transition-state theory on r2SCAN+rVV10 (no better than guessing on published processes) predicts that the initial uptake of tricarbonyl(trimethylenemethane)ruthenium after the inhibitor acetylacetone (enol) (100 Pa; a full layer wherever it stays) on amorphous Si3N4 with 4.3 NH2 and 4.3 NH per nm² versus amorphous SiO2 with 4.1 OH per nm² (precursor at 10 Pa) (remark: this method missed its lab check on sticking probabilities; first steps on ideal surfaces, not a film's selectivity; one patch of a glass that a learned potential made; the limits are for a further step that takes 1 s or no time; the reference surface relaxed to a lower form; the slab has a lower form; this approach missed its lab check on selectivity) has a log₁₀ of uptake rate on Si<sub>3</sub>N<sub>4</sub> over SiO<sub>2</sub> (lower limit, 150 °C) of -6.2, a log₁₀ of uptake rate on Si<sub>3</sub>N<sub>4</sub> over SiO<sub>2</sub> (lower limit, 250 °C) of -6.6, a log₁₀ of uptake rate on Si<sub>3</sub>N<sub>4</sub> over SiO<sub>2</sub> (lower limit, 350 °C) of -5.3, an upper limit of log10 of the uptake rate on Si<sub>3</sub>N<sub>4</sub> over that on SiO<sub>2</sub> at 150 °C of -2.2, an upper limit of log10 of the uptake rate on Si<sub>3</sub>N<sub>4</sub> over that on SiO<sub>2</sub> at 250 °C of 0.0 and an upper limit of log10 of the uptake rate on Si<sub>3</sub>N<sub>4</sub> over that on SiO<sub>2</sub> at 350 °C of 2.2.